First-principles data

derived from AMSET without the carriers' screening of phonons (r2SCAN's bands fitted to HSE06's, with spin-orbit coupling), and from the phonons' Boltzmann equation (r2SCAN+rVV10) predicts that rhombohedral Co4LaSb9Sn3 (space group R3) has a peak figure of merit with electrons at 300 K for the calculated lattice of 0.41.
derived from AMSET without the carriers' screening of phonons (r2SCAN's bands fitted to HSE06's, with spin-orbit coupling), and from the phonons' Boltzmann equation (r2SCAN) gives trigonal ordered Mg2.5Zn0.5Sb2 (space group P3m1) (temperature: 300) a peak figure of merit with electrons at 300 K for the calculated lattice of 0.38.
derived from AMSET without the carriers' screening of phonons (r2SCAN's bands fitted to HSE06's, with spin-orbit coupling), and from the phonons' Boltzmann equation (r2SCAN+rVV10) gives tetragonal ordered TlSe0.5S0.5 (space group P4/mbm) (temperature: 300) a peak figure of merit with electrons at 300 K for the calculated lattice of 0.31.
derived from AMSET without the carriers' screening of phonons (r2SCAN's bands fitted to HSE06's, with spin-orbit coupling), and from the phonons' Boltzmann equation (r2SCAN+rVV10) gives tetragonal AuCuSiTe4Zn (space group I-4) (temperature: 300) a peak figure of merit with electrons at 300 K for the calculated lattice of 0.36.
derived from AMSET without the carriers' screening of phonons (r2SCAN's bands fitted to HSE06's, with spin-orbit coupling), and from the phonons' Boltzmann equation (r2SCAN) gives Ba2SiSb4 (space group I-42d) (temperature: 300) a peak figure of merit with electrons at 300 K for the calculated lattice of 0.41.
derived from AMSET without the carriers' screening of phonons (r2SCAN's bands fitted to HSE06's, with spin-orbit coupling), and from the phonons' Boltzmann equation (r2SCAN+rVV10) gives Sc2TeSe2 (space group Immm) a peak figure of merit with electrons at 300 K for the calculated lattice of 0.05.
derived from AMSET without the carriers' screening of phonons (r2SCAN's bands fitted to HSE06's, with spin-orbit coupling), and from the phonons' Boltzmann equation (r2SCAN+rVV10) predicts that Ag2CdGeTe4 (space group I-4) (temperature: 300, bands: hse06, carriers: electrons, doping: 19) has a peak figure of merit with electrons at 300 K for the calculated lattice of 0.24.
derived from AMSET without the carriers' screening of phonons (r2SCAN's bands fitted to HSE06's, with spin-orbit coupling), and from the phonons' Boltzmann equation (r2SCAN) gives orthorhombic CsInSb4 (space group Pnma) (temperature: 300) a peak figure of merit with electrons at 300 K for the calculated lattice of 0.18.
derived from AMSET without the carriers' screening of phonons (r2SCAN's bands fitted to HSE06's, with spin-orbit coupling), and from the phonons' Boltzmann equation (r2SCAN+U+rVV10) gives tetragonal Cl4CuGa (space group P-42c) (temperature: 300, bands: hse06, carriers: electrons, doping: 19) a peak figure of merit with electrons at 300 K for the calculated lattice of 0.04.
derived from AMSET without the carriers' screening of phonons (r2SCAN's bands fitted to HSE06's, with spin-orbit coupling), and from the phonons' Boltzmann equation (r2SCAN+rVV10) gives MgAs2Te2Se2 (space group R-3m) (temperature: 300, bands: hse06, carriers: electrons, doping: 19) a peak figure of merit with electrons at 300 K for the calculated lattice of 0.42.
derived from AMSET without the carriers' screening of phonons (r2SCAN's bands fitted to HSE06's, with spin-orbit coupling), and from the phonons' Boltzmann equation (r2SCAN+rVV10) predicts that monoclinic HgTe6 (space group C2) has a peak figure of merit with electrons at 300 K for the calculated lattice of 0.40.